Relaxed structures from a DFT study of interstitial Li at the P core of the 90° Shockley partial in GaP (F-43m)

They can include metastable forms and reference structures, such as a clean host or a free molecule. Learned potentials proposed many of the starting structures, and made any amorphous part.

The defect in the dipole's cell (Ga288LiP288, charge +1), relaxed in r2SCAN:
577
Lattice="18.8726 -18.9398 0.0166 21.1277 18.9398 -0.0294 0 0 15.4207" pbc="T T T"
Ga 21.846 -15.381 0.011
P 15.073 -13.009 0.01
P 21.746 -13.018 0.008
Ga 17.307 -12.219 0.011
P 10.559 -9.854 0.02
P 17.276 -9.854 0.008
Ga 19.507 -9.07 0.007
P 19.544 -6.705 0.007
P 26.134 -6.732 0.008
Ga 8.266 -5.873 0.015
Ga 15.101 -5.898 0.001
Ga 21.768 -5.915 0.006
P 28.409 -3.586 0.045
P 34.835 -3.648 -0.005
P 8.175 -3.514 0.012
P 21.893 -3.548 0.002
Ga 3.656 -2.754 0.012
Ga 17.496 -2.754 0.001
Ga 24.115 -2.747 -0.001
P 17.836 -0.405 0.001
Ga 1.049 0.399 0.014
Ga 7.591 0.388 0.048
P 34.08 2.719 0.002
P 20.337 2.761 -0.003
P 13.815 2.883 -0.007
Ga 16.006 3.604 0.001
Ga 22.574 3.566 -0.006
Ga 36.31 3.569 -0.013
P 16.076 5.947 0.007
P 22.684 5.925 -0.002
P 29.432 5.869 0.033
Ga 18.281 6.719 -0.001
Ga 24.923 6.709 0.003
Ga 31.678 6.695 0
P 11.675 9.037 0.002
P 18.299 9.073 0.004
P 24.957 9.073 -0.001
Ga 13.885 9.797 0.029
Ga 20.508 9.868 -0.006
Ga 27.193 9.869 0.01
P 20.466 12.229 -0.01
P 27.165 12.237 -0.007
Ga 16.061 12.942 -0.006
Ga 22.682 13.022 -0.013
P 22.566 15.382 -0.024
Ga 18.13 16.153 -0.022
Ga 28.341 -6.017 0.079
P 3.295 -0.4 0.066
Ga 29.415 3.483 0.09
P 13.862 12.15 0.082
Ga 30.663 -2.87 0.237
Ga 13.39 0.584 0.232
P 31.262 -0.585 0.749
Ga 11.164 0.58 1.293
P 33.327 -0.595 1.642
P 11.774 -3.426 1.788
P 10.554 2.826 1.825
P 16.322 -16.167 1.933
Ga 18.543 -15.369 1.938
P 18.427 -13.011 1.935
P 25.039 -12.986 1.914
Ga 13.916 -12.247 1.939
Ga 20.646 -12.226 1.934
P 13.91 -9.862 1.933
P 20.611 -9.865 1.932
P 27.215 -9.869 1.92
Ga 29.435 -9.162 1.939
Ga 16.156 -9.066 1.938
Ga 22.823 -9.074 1.934
P 16.196 -6.694 1.941
P 22.85 -6.714 1.933
P 9.451 -6.627 1.938
Ga 18.442 -5.912 1.936
Ga 25.061 -5.943 1.94
Ga 11.712 -5.812 1.873
P 25.156 -3.578 1.925
P 4.824 -3.528 1.947
P 18.571 -3.547 1.939
Ga 33.751 -2.916 1.933
Ga 14.125 -2.697 1.904
Ga 20.815 -2.746 1.928
P 27.706 -0.456 1.87
P 21.145 -0.393 1.908
Ga 23.404 0.412 1.862
Ga 37.755 0.415 1.892
P 4.07 2.761 1.921
P 17.044 2.76 1.928
P 23.697 2.762 1.912
Ga 32.842 3.443 1.931
Ga 25.974 3.53 1.921
Ga 6.24 3.605 1.889
Ga 19.256 3.557 1.928
Ga 12.717 3.661 1.9
P 32.794 5.843 1.919
P 19.362 5.918 1.928
P 26.055 5.901 1.924
P 12.767 5.99 1.929
Ga 8.366 6.728 1.876
Ga 14.981 6.709 1.935
Ga 21.58 6.718 1.927
P 21.615 9.081 1.925
P 28.336 9.07 1.937
Ga 17.191 9.841 1.932
Ga 23.841 9.876 1.924
P 17.152 12.197 1.933
P 23.812 12.241 1.918
Ga 19.351 13.003 1.919
Ga 26.042 13.048 1.923
P 19.233 15.362 1.905
Ga 21.428 16.17 1.902
P 21.103 18.531 1.904
Ga 9.441 -9.021 1.951
P 29.439 -6.822 1.961
Ga 31.632 -6.058 2.046
Ga 27.351 -2.802 1.986
Ga 7.058 -2.684 1.978
P 14.639 -0.383 1.978
Ga 4.446 0.405 1.978
Ga 16.835 0.396 1.953
Ga 28.31 6.681 1.964
P 14.988 9.054 1.953
P 6.732 -0.329 2.099
P 30.491 2.661 2.067
P 31.586 -3.719 2.172
Ga 29.859 0.376 2.383
P 11.318 -0.35 3.521
Ga 34.305 0.396 3.719
P 12.815 -6.629 3.833
Ga 10.757 -2.642 3.768
P 24.393 -0.407 3.822
P 36.595 -0.412 3.758
Ga 1.071 0.404 3.839
Ga 26.597 0.393 3.753
P 34.051 2.742 3.837
P 13.745 2.761 3.815
P 7.281 2.885 3.838
Ga 9.479 3.649 3.769
Ga 22.588 3.561 3.844
Ga 36.303 3.558 3.824
P 22.697 5.927 3.848
P 9.467 5.99 3.797
Ga 24.936 6.719 3.85
P 24.977 9.092 3.848
P 20.458 12.217 3.847
P 27.22 12.293 3.846
Ga 22.672 13.012 3.843
P 22.551 15.371 3.831
Ga 18.125 16.172 3.823
P 19.648 -16.175 3.864
Ga 21.855 -15.38 3.867
P 15.069 -13.02 3.861
P 21.744 -13.022 3.862
Ga 17.304 -12.227 3.861
Ga 23.948 -12.235 3.856
P 10.56 -9.861 3.872
P 17.278 -9.863 3.86
P 23.905 -9.88 3.858
Ga 19.507 -9.076 3.86
Ga 26.112 -9.122 3.853
Ga 12.795 -9.021 3.853
P 26.113 -6.778 3.86
P 19.546 -6.713 3.859
Ga 28.328 -6.097 3.878
Ga 15.082 -5.871 3.866
Ga 21.767 -5.917 3.859
Ga 8.339 -5.768 3.872
P 28.334 -3.775 3.86
P 21.89 -3.555 3.853
P 34.84 -3.62 3.874
P 15.181 -3.501 3.874
P 8.358 -3.356 3.874
Ga 3.634 -2.763 3.863
Ga 24.109 -2.763 3.853
Ga 17.471 -2.737 3.865
P 3.296 -0.405 3.862
P 17.831 -0.39 3.914
Ga 13.529 0.383 3.887
Ga 20.083 0.405 3.867
P 27.075 2.719 3.871
P 20.35 2.762 3.851
Ga 15.952 3.541 3.85
P 16.047 5.903 3.861
P 29.427 5.864 3.918
Ga 11.672 6.733 3.853
Ga 18.258 6.693 3.854
Ga 31.68 6.684 3.855
P 11.667 9.071 3.862
P 18.286 9.052 3.856
Ga 13.886 9.797 3.886
Ga 20.496 9.855 3.852
Ga 27.218 9.906 3.857
P 13.871 12.137 3.928
Ga 16.051 12.961 3.866
Ga 29.4 3.478 3.985
Ga 30.446 -2.915 4.103
Ga 7.727 0.578 4.098
P 29.878 -0.611 4.647
Ga 9.947 0.573 5.162
P 27.803 -0.604 5.514
P 33.421 -0.462 5.689
Ga 37.73 0.405 5.699
P 10.522 2.819 5.68
Ga 12.724 3.568 5.75
Ga 8.371 6.724 5.739
P 21.115 18.541 5.732
P 16.301 -16.175 5.783
Ga 18.53 -15.379 5.789
P 18.419 -13.018 5.791
P 25.038 -12.984 5.796
Ga 13.949 -12.209 5.789
Ga 20.64 -12.233 5.79
P 20.604 -9.871 5.789
P 27.22 -9.867 5.778
P 13.927 -9.837 5.778
Ga 16.169 -9.057 5.786
Ga 22.817 -9.082 5.783
Ga 29.433 -9.129 5.805
Ga 9.441 -9.025 5.8
P 29.432 -6.787 5.817
P 16.208 -6.693 5.781
P 22.843 -6.724 5.786
P 9.45 -6.632 5.797
Ga 25.055 -5.965 5.786
Ga 18.45 -5.912 5.785
Ga 11.708 -5.815 5.78
P 4.801 -3.554 5.783
P 18.582 -3.552 5.781
P 25.133 -3.61 5.784
P 11.761 -3.425 5.778
Ga 27.338 -2.91 5.764
Ga 20.824 -2.751 5.783
Ga 33.735 -2.826 5.785
Ga 7.02 -2.698 5.782
Ga 14.083 -2.677 5.823
P 21.156 -0.399 5.787
Ga 4.291 0.397 5.82
Ga 16.683 0.403 5.834
Ga 23.382 0.421 5.767
P 4.064 2.765 5.783
P 17.025 2.756 5.783
P 23.682 2.771 5.779
Ga 19.25 3.546 5.776
Ga 6.244 3.606 5.787
Ga 25.943 3.557 5.773
Ga 32.922 3.551 5.803
P 12.754 5.926 5.765
P 19.358 5.911 5.78
P 26.045 5.92 5.784
P 32.843 5.915 5.78
Ga 14.963 6.688 5.79
Ga 21.579 6.708 5.776
Ga 28.296 6.706 5.819
P 14.98 9.04 5.809
P 21.612 9.071 5.777
P 28.33 9.086 5.792
Ga 17.187 9.827 5.783
Ga 23.838 9.863 5.775
P 17.156 12.181 5.781
P 23.804 12.227 5.769
Ga 19.349 13.007 5.771
Ga 26.031 13.029 5.767
P 19.232 15.371 5.754
Ga 21.43 16.178 5.757
Ga 31.636 -6.047 5.865
P 31.608 -3.704 5.944
P 6.479 -0.384 5.856
P 14.389 -0.326 5.943
P 30.686 2.709 5.925
Ga 31.288 0.419 6.225
P 9.794 -0.374 7.371
Ga 10.402 -2.666 7.616
P 24.545 -0.405 7.633
Ga 26.844 0.397 7.58
Ga 34.538 0.38 7.568
Ga 9.494 3.62 7.624
P 19.64 -16.176 7.719
Ga 21.846 -15.38 7.721
P 15.073 -13.009 7.72
P 21.748 -13.016 7.718
Ga 17.307 -12.219 7.721
Ga 23.944 -12.195 7.711
P 10.56 -9.853 7.73
P 17.277 -9.854 7.718
P 23.919 -9.843 7.712
Ga 19.507 -9.07 7.717
Ga 26.133 -9.08 7.702
Ga 12.803 -9.045 7.71
P 12.842 -6.669 7.688
P 19.544 -6.705 7.717
P 26.157 -6.722 7.713
Ga 28.37 -5.968 7.73
Ga 8.266 -5.873 7.726
Ga 15.101 -5.898 7.711
Ga 21.769 -5.915 7.714
P 28.445 -3.598 7.725
P 34.836 -3.646 7.696
P 8.175 -3.514 7.723
P 15.228 -3.538 7.707
P 21.897 -3.549 7.713
Ga 3.656 -2.753 7.722
Ga 17.496 -2.754 7.711
Ga 24.123 -2.751 7.703
P 17.836 -0.405 7.712
P 36.739 -0.419 7.657
Ga 1.05 0.4 7.724
Ga 20.064 0.407 7.695
P 27.111 2.739 7.676
P 34.081 2.719 7.711
P 7.333 2.773 7.693
P 20.337 2.762 7.707
P 13.815 2.883 7.703
Ga 16.006 3.604 7.711
Ga 22.575 3.566 7.704
Ga 36.309 3.57 7.696
P 16.076 5.948 7.716
P 22.684 5.925 7.708
P 29.432 5.871 7.743
P 9.463 5.964 7.66
Ga 11.673 6.701 7.689
Ga 18.28 6.72 7.709
Ga 24.923 6.709 7.712
Ga 31.678 6.696 7.709
P 11.67 9.043 7.701
P 18.298 9.074 7.713
P 24.957 9.074 7.708
Ga 13.878 9.806 7.737
Ga 20.507 9.868 7.704
Ga 27.193 9.869 7.72
P 20.466 12.229 7.699
P 27.166 12.237 7.703
Ga 16.052 12.944 7.703
Ga 22.681 13.022 7.697
P 22.566 15.382 7.686
Ga 18.128 16.153 7.685
P 3.295 -0.4 7.776
Ga 7.591 0.388 7.758
Ga 29.414 3.485 7.795
P 13.854 12.157 7.777
Ga 30.662 -2.882 7.919
Ga 13.39 0.584 7.943
P 31.264 -0.594 8.453
Ga 11.165 0.58 9.003
P 33.328 -0.593 9.35
P 11.773 -3.426 9.498
P 10.554 2.826 9.535
P 16.323 -16.167 9.643
Ga 18.543 -15.368 9.648
P 18.428 -13.011 9.645
P 25.04 -12.985 9.624
Ga 13.916 -12.246 9.649
Ga 20.646 -12.225 9.644
P 13.91 -9.862 9.643
P 20.612 -9.864 9.642
P 27.216 -9.866 9.625
Ga 29.436 -9.155 9.636
Ga 16.156 -9.066 9.648
Ga 22.825 -9.073 9.641
P 29.437 -6.814 9.641
P 22.854 -6.712 9.641
P 9.451 -6.627 9.648
Ga 18.442 -5.912 9.646
Ga 25.066 -5.941 9.632
Ga 11.712 -5.811 9.584
P 25.164 -3.576 9.636
P 18.571 -3.547 9.649
Ga 33.763 -2.911 9.632
Ga 27.362 -2.8 9.614
Ga 14.125 -2.697 9.614
Ga 20.814 -2.745 9.634
P 27.707 -0.45 9.578
P 21.146 -0.393 9.618
Ga 23.405 0.412 9.567
Ga 37.755 0.415 9.6
P 4.07 2.762 9.631
P 17.044 2.76 9.638
P 23.698 2.763 9.621
Ga 32.844 3.445 9.639
Ga 25.974 3.531 9.627
Ga 6.241 3.606 9.599
Ga 19.256 3.557 9.638
Ga 12.717 3.662 9.609
P 32.794 5.845 9.629
P 19.362 5.918 9.637
P 26.055 5.902 9.634
P 12.767 5.991 9.634
Ga 8.367 6.73 9.584
Ga 14.982 6.709 9.644
Ga 21.58 6.718 9.636
P 21.615 9.081 9.635
P 28.336 9.071 9.648
Ga 17.192 9.841 9.642
Ga 23.841 9.876 9.635
P 17.152 12.197 9.639
P 23.812 12.241 9.628
Ga 19.351 13.003 9.628
Ga 26.042 13.048 9.633
P 19.234 15.362 9.613
Ga 21.429 16.17 9.612
P 21.104 18.531 9.614
Ga 9.441 -9.021 9.662
P 16.196 -6.694 9.651
Ga 31.631 -6.062 9.745
P 4.824 -3.528 9.657
Ga 7.058 -2.683 9.689
P 14.639 -0.383 9.688
Ga 4.446 0.405 9.688
Ga 16.835 0.396 9.663
Ga 28.31 6.682 9.674
P 14.988 9.054 9.658
P 6.732 -0.329 9.809
P 30.491 2.667 9.774
P 31.599 -3.719 9.859
Ga 29.861 0.386 10.069
P 11.318 -0.35 11.231
Ga 34.307 0.397 11.422
P 12.815 -6.629 11.544
Ga 28.319 -6.121 11.547
Ga 10.757 -2.642 11.478
P 24.393 -0.403 11.531
P 36.596 -0.412 11.468
Ga 1.071 0.404 11.549
Ga 26.594 0.4 11.453
P 34.052 2.743 11.546
P 13.745 2.762 11.525
P 7.281 2.885 11.547
Ga 9.479 3.648 11.479
Ga 36.303 3.558 11.534
P 9.466 5.99 11.505
P 22.551 15.371 11.542
Ga 18.132 16.173 11.532
P 19.648 -16.175 11.574
Ga 21.855 -15.38 11.577
P 15.069 -13.02 11.571
P 21.744 -13.022 11.572
Ga 17.305 -12.227 11.571
Ga 23.948 -12.235 11.565
P 10.56 -9.861 11.583
P 17.278 -9.863 11.57
P 23.905 -9.88 11.567
Ga 19.508 -9.076 11.569
Ga 26.112 -9.125 11.555
Ga 12.795 -9.021 11.564
P 26.105 -6.778 11.567
P 19.547 -6.713 11.569
Ga 15.082 -5.871 11.576
Ga 21.768 -5.916 11.565
Ga 8.339 -5.768 11.582
P 28.331 -3.753 11.55
P 21.887 -3.554 11.56
P 34.845 -3.622 11.576
P 15.181 -3.501 11.585
P 8.358 -3.356 11.584
Ga 3.634 -2.764 11.574
Ga 24.103 -2.758 11.551
Ga 17.47 -2.737 11.575
P 3.296 -0.405 11.572
P 17.831 -0.39 11.624
Ga 13.528 0.383 11.597
Ga 20.083 0.406 11.576
P 27.073 2.724 11.58
P 20.35 2.762 11.561
Ga 15.952 3.541 11.56
Ga 22.588 3.562 11.553
P 16.048 5.903 11.57
P 22.697 5.927 11.558
P 29.427 5.865 11.628
Ga 11.674 6.726 11.559
Ga 18.259 6.692 11.564
Ga 24.936 6.719 11.56
Ga 31.68 6.684 11.565
P 11.671 9.068 11.56
P 18.287 9.051 11.565
P 24.977 9.092 11.558
Ga 13.893 9.787 11.594
Ga 20.497 9.855 11.562
Ga 27.218 9.906 11.568
P 13.879 12.129 11.624
P 20.458 12.217 11.556
P 27.22 12.293 11.556
Ga 16.061 12.958 11.574
Ga 22.672 13.012 11.553
Ga 30.483 -2.856 11.749
Ga 29.399 3.479 11.693
Ga 7.727 0.578 11.808
P 29.883 -0.59 12.346
Ga 9.946 0.572 12.873
P 27.809 -0.58 13.223
P 33.424 -0.456 13.398
Ga 37.731 0.405 13.409
P 10.522 2.82 13.39
Ga 8.368 6.715 13.449
P 21.115 18.541 13.442
P 16.301 -16.175 13.494
Ga 18.53 -15.379 13.499
P 18.419 -13.018 13.502
P 25.036 -12.987 13.506
Ga 13.95 -12.209 13.499
Ga 20.64 -12.233 13.501
P 20.604 -9.87 13.499
P 27.209 -9.873 13.489
P 13.927 -9.838 13.488
Ga 29.436 -9.201 13.515
Ga 16.169 -9.057 13.496
Ga 22.817 -9.082 13.493
Ga 9.441 -9.025 13.51
P 29.431 -6.839 13.535
P 16.208 -6.693 13.491
P 22.841 -6.723 13.496
P 9.45 -6.632 13.508
Ga 25.052 -5.965 13.494
Ga 18.45 -5.912 13.495
Ga 11.708 -5.815 13.49
Li 29.424 -4.508 13.534
P 4.8 -3.554 13.494
P 18.581 -3.552 13.491
P 25.112 -3.608 13.491
P 11.761 -3.425 13.488
Ga 27.288 -2.858 13.466
Ga 33.782 -2.806 13.494
Ga 7.02 -2.698 13.493
Ga 14.083 -2.677 13.534
Ga 20.823 -2.75 13.491
P 21.156 -0.399 13.497
Ga 4.291 0.396 13.53
Ga 16.683 0.403 13.544
Ga 23.38 0.423 13.477
P 4.063 2.764 13.493
P 17.025 2.756 13.493
P 23.681 2.772 13.489
Ga 19.25 3.546 13.486
Ga 6.243 3.604 13.497
Ga 12.724 3.567 13.46
Ga 25.942 3.558 13.484
Ga 32.924 3.55 13.513
P 12.754 5.926 13.475
P 19.358 5.911 13.491
P 26.044 5.921 13.495
P 32.843 5.915 13.491
Ga 14.965 6.684 13.5
Ga 21.579 6.708 13.486
Ga 28.297 6.706 13.53
P 14.983 9.036 13.52
P 21.612 9.071 13.487
P 28.331 9.085 13.503
Ga 17.191 9.824 13.494
Ga 23.838 9.863 13.486
P 17.159 12.179 13.492
P 23.804 12.227 13.479
Ga 19.352 13.007 13.482
Ga 26.031 13.029 13.478
P 19.232 15.371 13.466
Ga 21.43 16.178 13.468
Ga 31.681 -6.084 13.576
P 31.638 -3.689 13.646
P 6.479 -0.384 13.566
P 30.686 2.71 13.636
P 14.389 -0.325 13.653
Ga 31.29 0.423 13.941
P 9.794 -0.374 15.082
Ga 10.402 -2.666 15.326
P 24.542 -0.403 15.343
Ga 26.837 0.402 15.306
Ga 34.539 0.381 15.285
Ga 9.494 3.618 15.335
P 19.639 -16.176 15.43
Ga 23.942 -12.199 15.423
P 23.914 -9.847 15.423
Ga 26.128 -9.092 15.42
Ga 12.803 -9.046 15.42
P 12.842 -6.669 15.398
P 15.229 -3.538 15.417
P 36.739 -0.419 15.368
Ga 20.064 0.407 15.406
P 27.11 2.742 15.388
P 7.332 2.773 15.404
P 9.462 5.962 15.372
Ga 11.676 6.692 15.403
